Computed values

[HSE06@PBE] Al₄PAs₂Sb (space group Pmm2): calculated band-gap energy = 1.30 eV
[DFT (PBEsol)] GaAlN₂ (space group R3m), ordered, space group R3m, 38% unlike pairs: calculated band-gap energy = 2.52 eV
[LDA+U] ZnCr₂O₄ (space group Fd-3m), +2.4% biaxial (001) strain at constant perpendicular cell length (remark: not the ground state): calculated band-gap energy = 2.36 eV
[revPBE] Li₂TaSbO₆ (space group R-3): calculated band-gap energy = 3.19 eV
[SCAN] CsAuO (space group Cmcm): calculated band-gap energy = 1.80 eV
[DFT (LDA)] Ca₂AsCl (space group P3m1): calculated band-gap energy = 1.55 eV
[DFT (PBEsol)] HfNiSi (space group F-43m), +2.25% uniaxial strain along [001], other dimensions held: calculated band-gap energy = 0.64 eV
[vdW-DF2] Au₅Cu₃Sn₈ (space group P2/m), [001] axis strained uniaxially by +1%: calculated band-gap energy = 0.00 eV